First-principles data

## ScAl5N6 (space group C2/m), -2% uniaxial strain along [010]
mBJ results
electron effective mass m*: 0.60 m_0

## trigonal SbPbAsO$_{6}$ (space group P312)
optB86b-vdW results
electron effective mass m*: 0.37 m_0

## CoAg3 (space group Pmm2)
DFT (PBEsol) results
average volume per atom: 15.3 Å³/atom

## tetragonal Cu$_{6}$TaNbTe$_{8}$ (space group P$\bar{4}$2m), (110) in-plane biaxial strain of -1.6%
PET-MAD-S 1.6 (machine-learned potential) results
average volume per atom: 25.9 Å³/atom

## trigonal WHf$_{3}$Se$_{2}$Te$_{6}$ (space group P3m1)
rev-vdW-DF2 results
mass density: 8.245 g/cc
average nearest-neighbor distance ⟨d$_{NN}$⟩: 2.792 Å
a: 3.725 Å
lattice parameter c: 27.54 Å
average of the 6 shortest interatomic distances from the Hf site: 2.841 Å

## trigonal TiCu (space group P3m1)
EAM (force field) results
c$_{44}$: 34.89 GPa
ν$_{H}$: 0.364
longitudinal acoustic velocity (polycrystalline average): 4.942 km/s
S-wave velocity of the polycrystalline material: 2.288 km/s
elastic Debye temperature θ$_{D}$: 309.1 K
expt.: Cu0.5Ti0.5 (alloy, amorphous): Debye temperature = 326 K (calorimetric, melt-spun ribbon, from low-temperature T^3 term, pulse calorimetry); TiCu (amorphous): Poisson's ratio = 0.36 (293 K)

## CrSi2 (space group Fm-3m)
DFT (PBE) results
near-Fermi-level density of states (DOS, window half-width ≈ 0.2 eV): 0.536 states/eV per atom
average Fermi velocity: 5.737 10⁵ m/s
spin polarization around the Fermi energy: 0.03 %
max. atomic spin moment m$_{s}$: 2.963 μ_B
structural energy difference relative to the P6222 form: 484.6 meV/atom

## tetragonal Ni2AsBr (space group P-4m2)
HSE06 hybrid DFT results
computed energy band gap: 1.01 eV